DFT results

[ωB97M-V//ωB97X-D3(BJ)] gas-phase dissociation IrMeF⁺ (rearranged) → IrMe⁺ + F (remark: not checked against measurements): energy of dissociation at 0 K = 3.67 eV
[transition-state theory on RPBE//r²SCAN+rVV10] unmodified anatase TiO2(101), etch step *TiF3 + HF(g) → *TiF3-F + H (on 1 O) (HF splitting its H-F bond; once the site has reacted with 3 HF), periodic surface cell, 1.16 nm² in area (remark: not checked against measurements; a lower path may exist): log10 of the reaction rate per free site (s⁻¹) from the gas at 1 Torr and 250 °C = 2.5, log10 of the reaction rate per free site (s⁻¹) from the gas at 1 Torr and 600 °C = 2.7, log10 of the rate coefficient in s⁻¹ for crossing the activation barrier from the adsorbed state, 25 °C = 7.8, log10 of the rate coefficient in s⁻¹ for crossing the activation barrier from the adsorbed state, 250 °C = 10.3, log10 of the rate coefficient in s⁻¹ for crossing the activation barrier from the adsorbed state, 600 °C = 11.6